Simulation summary

Calculations on the reaction [C7H6O]* + Ru(tmm)(CO)3 → [C7H6O]Ru(tmm)(CO)2* + CO (Ru(tmm)(CO)3 = tricarbonyl(trimethylenemethane)ruthenium) at a full inhibitor layer of benzaldehyde (bound by benzaldehyde → benzaldehyde*; 2.2 per nm²) on bare TiN(100) (1.78 nm² cell) with r2SCAN+rVV10 (remark: not checked against measurements; other bonds change too) yield a reaction energy (from the separated reactants to the separated products) of 0.88 eV. With r2SCAN+rVV10, we obtain for (dimethylamino)trimethylsilane adsorbed on bare Rh(111) (0.99 nm² cell) (remark: r2SCAN+rVV10's magnetism here may be an artefact) a shortest distance from the molecule's N to the surface's Rh of 2.26 Å, an elongation of the molecule's most stretched Si-N bond on adsorption of 5 % and a net Bader charge of the adsorbed molecule of 0.11 e.